Within MS-PBEl, monoclinic As2NbTe2V (C2/c, monoclinic) (remark: doubtful: it includes the strain energy of another functional's geometry) is found to have an energy of mixing from NbAsTe and VAsTe in the Immm structure of -13.38 meV/atom.